Formula; Symmetry; Case; Method; Remark; Result
Cr₂Tl; I4/mmm; -; HSE06; without LO-TO splitting; highest optical phonon frequency at Γ 374 1/cm
L21 CrCo₂Al; -; +2% biaxial strain in (001), no Poisson relaxation; HSE06; doubtful; "E_strain 6.133 meV per atom; direction-averaged in-plane stress σip (positive for tension) -9.313 GPa"
Pt2SSe3; Cm; at 2 GPa; HSE06+D3(BJ); -; N(E) within ~0.2 eV of EF 0.114 states/eV per atom
CsMg₂Hg₂As₃; Pmmm; -; PBEsol; without LO-TO splitting; highest optical phonon frequency at Γ 258 1/cm
Au2Cu2SnSb; I4mm; -1% biaxial strain in the (001) plane; MACE-MPA-0 (machine-learned potential); -; lowest zone-center optical phonon frequency (negative if imaginary) 35.93 1/cm
VPt₃; Pm3̄m; -; HSE06; -; lowest zone-center optical phonon frequency (negative if imaginary) 123.4 1/cm
InGaAl₂Sb₂As₂; Cm; -; r2SCAN; without LO-TO splitting; highest optical phonon frequency at Γ 337 1/cm
GaAl₂P₃; Imm2; +1% [100] uniaxial strain; r2SCAN; -; "distance from aluminum to the furthest atom in its first coordination sphere 2.374 Å; average transverse strain -0.240 %"
Sn₃GeSe₄; Pm; -2.25% [010] uniaxial strain; HSE06; -; theoretical Eg^dir 1.509 eV
Sr₂ZrPbO₆; R3; -; WC; doubtful; reciprocal of the direction-averaged inverse hole effective mass 1.837 m0
Sr₂NiAuP₂; P6̄m2; -; r2SCAN; -; N(E) within ~0.2 eV of EF 0.386 states/eV per atom
Au₅SiSb; P4/mmm; -; MACE-MPA-0 (machine-learned potential); -; lowest zone-center optical phonon frequency (negative if imaginary) 34.51 1/cm